Simulation summary

HfPd (P21/m) was studied in PBEsol (remark: doubtful: it relaxed to a cell whose proportions differ from the given one's by over 8%), where its theoretical E_gap equals 0.00 eV.